When BaAuInSn2 (Imm2) is calculated with r2SCAN meta-GGA, the L* is 80, the colour parameter a* is 0.00, the b* is -2 and the chroma C* is 2.

We ran r2SCAN meta-GGA on Co4Pt5 (I4/mmm) and found that its 3d orbital population per Co atom (occupied states) is 7.6, its centroid of the occupied Co 3d PDOS (E_F = 0) is -2.93 eV, its 5d orbital population per Pt atom (occupied states) is 9.0 and its centroid of the occupied Pt 5d PDOS (E_F = 0) is -3.66 eV.

When RbGe2Br5 (Cmcm) is calculated with r²SCAN+rVV10, the valence-band separation E_v1 − E_v2 is 0.01 eV.

We ran r²SCAN+U+rVV10 on CsSrFe2Br8 (P-1) and found that its formation energy relative to the convex hull is 96 meV atom⁻¹ and its theoretical density is 3.68 g/cm^3.

When CaScMgPt2 (I-4m2) is calculated with r2SCAN meta-GGA, the average interband ε₂ between 800 and 2500 nm is 25.

When TaMoAs4 (Cm) is calculated with r2SCAN meta-GGA, the compression modulus is 144 GPa.

We ran r2SCAN meta-GGA on RuSbTe (P2_1) and found that its 46 component of the elastic stiffness tensor in Voigt notation is -22.5 GPa.

When NiGeTe (Pmn21) is calculated with r2SCAN meta-GGA, the compression modulus is 96 GPa.

When Ti6MoFe5 (Immm) is calculated with r2SCAN meta-GGA, the average net Bader charge per Ti atom is 1.19 e, the average net Bader charge per Mo atom is -1.12 e and the average net Bader charge per Fe atom is -1.21 e.

When Rb2CuAuH6 (I4/mmm) is calculated with r2SCAN meta-GGA, the 1s orbital population per H atom (occupied states) is 1.4 and the barycentre of the filled part of the H 1s band referenced to the valence band edge E_v is -3.80 eV.

When Ni2N (P4/mmm) is calculated with r2SCAN meta-GGA, the optical reflectivity R at 450 nm is 42 %, the optical reflectivity R at 550 nm is 56 %, the optical reflectivity R at 633 nm is 48 % and the optical reflectivity R at 650 nm is 48 %.

We ran r2SCAN meta-GGA on ZnRhF7 (Imma) and found that its Néel temperature is 3.3 K, its magnetic transition temperature (MFA) is 4.3 K, its Weiss temperature θ_W is -3.4 K, its total magnon bandwidth W_mag is 1.2 meV and its spin-wave velocity along the fastest direction is 0.57 km s⁻¹.